Calculated properties

At the r²SCAN level, substitutional Li on the Zn site (site 2 of 2) in MgZn$_2$O$_3$ (P2$_1$/m, no. 11) (1 out of 8) shows a lattice parameter a of 5.163 angstrom, a unit-cell edge length b of 2.997 angstrom, a unit cell dimension c of 7.329 angstrom, an average nearest-neighbor distance at the 6-coordinate dopant site of 2.148 angstrom and a ΔV$_{atom}$/V$_{atom}$ of -1.607 %.